At the r²SCAN on r²SCAN+rVV10 geometries level, Y in place of Ga at the 180° domain wall on (11-20) in wurtzite GaN (the armchair inversion boundary, charge 0, one defect per 114 Å² of wall, wall moving held flat) (remark: not checked against measurements) shows a barrier to the wall stepping through the defect in the more favorable direction of 1.997 eV, an energy barrier for the DW to step through the point defect, hard direction of motion of 1.997 eV, an overall migration barrier of the domain wall past the defect in the easier direction of 2.380 eV, a ΔE_barrier for the DW to pass the defect, overall, harder direction of 2.381 eV and a domain-wall propagation barrier in the absence of the defect, at equal wall area of 2.256 eV.
At the r²SCAN on r²SCAN+rVV10 geometries level, La-for-Hf substitution at the (010)-plane 180° ferroelectric domain wall in o-phase (Pca2_1) HfO2 (with the tetragonal pattern reversed and the polar layers in register, which is locally Pbca, at +1% biaxial strain across the polar axis, charge -1, defect at (0, 0, 0) of the non-polar parent's cell, one defect per 53 Å² of wall, wall moving with oxygen crossing the cation plane) (remark: not checked against measurements; uncorrected for its images' field, which can attract the wall) shows a barrier to the wall stepping through the defect in the more favorable direction of 0.899 eV, an energy barrier for the DW to step through the point defect, hard direction of motion of 0.967 eV, an overall migration barrier of the domain wall past the defect in the easier direction of 0.992 eV and a ΔE_barrier for the DW to pass the defect, overall, harder direction of 1.084 eV.